formula  case  functional  remark  result
4H-silicon carbide  interstitial Ni atom, spin-polarized, total moment 1 μB at charge state +1 and 0 μB at charge state 0  DD-r²SCAN  such values missed their lab check  emission width at 0 K (electron capture at charge +1) 0.38 eV; emission width at 0 K (hole capture at charge 0) 0.32 eV
baddeleyite-type hafnium oxide  Re-for-Hf substitution, spin-polarized, total moment 2 μB at charge state -1 and 3 μB at charge state -2  DFT (r2SCAN)  a lower electronic state was found; one charge is never the lowest (negative U); the spin is unsure; one vibration describes it poorly; the host also self-traps holes; such values missed their lab check  emission width at 0 K (hole capture at charge -2) 0.42 eV
gallium nitride  Ir-for-Ga substitution, spin-polarized, total moment 0 μB at charge state +2 and 1 μB at charge state +1  DFT (r2SCAN)  such values missed their lab check  emission width at 0 K (electron capture at charge +2) 0.39 eV
beta-silicon nitride  Si antisite on the N site, N site, CN = 3 (Si), d_avg = 1.73 Å, M = 1 μB (q = 0), 0 μB (q = -1), metastable at q = -1  DD-r²SCAN  one charge is never the lowest (negative U); such values missed their lab check  emission width at 0 K (electron capture at charge 0) 0.60 eV; emission width at 0 K (hole capture at charge -1) 0.59 eV
silicon  interstitial Mn atom, spin-polarized, total moment 4 μB at charge state +1 and 3 μB at charge state 0  DFT (r2SCAN)  such values missed their lab check  emission width at 0 K (electron capture at charge +1) 0.09 eV; emission width at 0 K (hole capture at charge 0) 0.10 eV
sapphire (alumina)  Ir-for-Al substitution, spin-polarized, total moment 0 μB at charge state 0 and 1 μB at charge state -1  DFT (r2SCAN)  such values missed their lab check  emission width at 0 K (hole capture at charge -1) 0.79 eV